Simulation summary

Within GW (G0W0 from PBE), ordered Ge0.25Si0.75 (P-6m2, no. 187) (+1.5% biaxial strain in the (11-20) plane) is found to have a computed E_g (direct) of 1.214 eV.

ordered Cd0.5Mg0.5S0.5Se0.5 (P3m1, no. 156) (+1.5% uniaxial strain along [1-100], other dimensions held) was studied in HSE06, where its computed E_g (direct) equals 2.115 eV.

Within r2SCAN, Sr2TiSnO6 (I4/m) (-2.4% biaxial strain in the (001) plane) is found to have a computed E_g (direct) of 3.524 eV.

In the lab, unstrained LaAlO3 (perovskite, R-3c) shows a band gap of 5.6 eV. LaAlO3 (I4/mcm) (+3% uniaxial strain along [001]) was studied in PBE, where its computed E_g (direct) equals 3.400 eV.

A sheet of ordered SnS0.5Se1.5 was studied in PBE, where its computed E_g (direct) equals 0.922 eV.

Mg2ZrTiO6 (I4mm) was studied in r2SCAN, where its computed E_g (direct) equals 3.708 eV.

Experiment gives ScN (Fm-3m) a smallest direct gap of 2.1 eV (rock-salt). Within PBE0, rock salt ScN (Fm-3m, no. 225) is found to have a computed E_g (direct) of 2.679 eV.

Within optB86b-vdW, ordered SnS1.5Se0.5 (Ima2, no. 46) (+0.5% biaxial strain in the (001) plane) is found to have a computed E_g (direct) of 0.732 eV.